alpha-GaN, complex formed by boron replacing gallium and a native nitrogen interstitial, q = +3, point group Cs
functional: r2SCAN meta-GGA
mean distance from N to 2 N neighbours (for the defect's N): 1.321 Å
mean distance from B to 3 N neighbours (for the defect's B): 1.461 Å
net spin moment: 0 μB